First-principles data

According to transition-state theory on HSE06-D3(BJ)//r2SCAN+rVV10, the reaction C3H9Si* + H2 → C3H10Si + H* at a full inhibitor layer of (dimethylamino)trimethylsilane (bound by SiMe3(NMe2) + H* → SiC3H9* + C2H7N; 2.5 per nm²) on amorphous HfO2 surface bearing 6.7 OH groups per nm² (1.19 nm² supercell, gas pressure 10 Pa) (remark: r2SCAN+rVV10 missed its lab check on layers' densities and losses; one patch of a glass that a learned potential made; with estimated vibrations) has a log10 of the rate constant of the reaction from the adsorbed state in s⁻¹ (250 °C) of -12.8.
According to transition-state theory on optB88-vdW//r2SCAN+rVV10, the reaction Mo(CO)6 → Mo(CO)5* + CO at a full inhibitor layer of acetylacetone (enol) (bound by Hacac + NH2* → C5H7O2* + NH3; 3.4 per nm²) on a-Si3N4 with 4.3 NH2/nm² and 4.3 NH/nm² (1.16 nm² supercell, gas pressure 10 Pa) (remark: not checked against measurements; from a constrained structure, not a true saddle; its edge-sharing tetrahedra may be unusually reactive; one patch of a glass that a learned potential made; the slab has a lower form; with estimated vibrations) has a log10 of the rate constant of the reaction from the adsorbed state in s⁻¹ (250 °C) of -46.8.
According to transition-state theory on optB88-vdW//r2SCAN+rVV10, the reaction [C4H12NSi]* + Ru(acac)2(CO)2 → [C4H12NSi]Ru(acac)2(CO)* + CO (Ru(acac)2(CO)2 = bis(acetylacetonato)dicarbonylruthenium) at a full inhibitor layer of bis(dimethylamino)dimethylsilane (bound by SiMe2(NMe2)2 + H* → SiC4H12N* + C2H7N; 2.1 per nm²), less one molecule per cell, on amorphous SiO2 surface bearing 4.1 OH groups per nm² (1.45 nm² supercell, gas pressure 10 Pa) (remark: not checked against measurements; one patch of a glass that a learned potential made; the reference layer relaxed to a lower form; the slab has a lower form; with estimated vibrations) has a log10 of the rate constant of the reaction from the adsorbed state in s⁻¹ (250 °C) of -11.5.
According to transition-state theory on rev-vdW-DF2//r2SCAN+rVV10, the reaction [C5H14NSi]* + TaCl5 → Cl* + [C5H14NSi]TaCl4* at a full inhibitor layer of (dimethylamino)trimethylsilane (bound by SiMe3(NMe2) → SiC5H14N* + ½ H2; 2.0 per nm²) on clean (110) surface of tungsten (1.48 nm² supercell, gas pressure 10 Pa) (remark: not checked against measurements; an unconfirmed saddle; its electronic state is in doubt; with estimated vibrations) has a log10 of the rate constant of the reaction from the adsorbed state in s⁻¹ (400 °C) of 7.5.
At the transition-state theory on HSE06-D3(BJ)//r2SCAN+rVV10 level, the reaction O-H* + MoO2Cl2 → O-MoO2Cl* + HCl at a full inhibitor layer of methanethiol (bound by MeSH + OH* → CH3S* + H2O; 4.5 per nm²) on amorphous Al2O3 with 7.2 OH per nm² (1.11 nm² cell, gas at 10 Pa) (remark: not checked against measurements; one patch of a glass that a learned potential made; the slab has a lower form; with estimated vibrations) shows a log10 of the rate constant of the reaction from the adsorbed state in s⁻¹ (400 °C) of 1.0.
At the transition-state theory on optB88-vdW//r2SCAN+rVV10 level, the reaction EtSH → SH* + C2H5* (EtSH = ethanethiol) on bare TiN(100) (1.16 nm² cell, gas at 10 Pa) (remark: r2SCAN+rVV10 missed its lab check on sticking probabilities; a lower path may exist; with estimated vibrations) shows a log10 of the rate constant of the reaction from the adsorbed state in s⁻¹ (250 °C) of 4.5.
According to transition-state theory on rev-vdW-DF2//r2SCAN+rVV10, the reaction PhCOOH → C7H5O2* + H* (by C-H scission; PhCOOH = benzoic acid) on clean (0001) surface of ruthenium (1.01 nm² supercell, gas pressure 10 Pa) (remark: this method missed its lab check on sticking probabilities; with estimated vibrations) has a log10 of the rate constant of the reaction from the adsorbed state in s⁻¹ (250 °C) of 6.2.
At the transition-state theory on optB88-vdW//r2SCAN+rVV10 level, the reaction Mo(NtBu)2(NMe2)2 → Mo(NtBu)(NMe2)2* + NtBu* (Mo(NtBu)2(NMe2)2 = bis(tert-butylimido)bis(dimethylamido)molybdenum) at a full inhibitor layer of (dimethylamino)trimethylsilane (bound by SiMe3(NMe2) → SiC5H14N* + ½ H2; 2.0 per nm²) on clean (110) surface of molybdenum (1.54 nm² supercell, gas pressure 10 Pa) (remark: not checked against measurements; from a constrained structure, not a true saddle; its electronic state is in doubt; the inhibitors move aside, over an unknown barrier; with estimated vibrations) shows a log10 of the rate constant of the reaction from the adsorbed state in s⁻¹ (250 °C) of -31.4.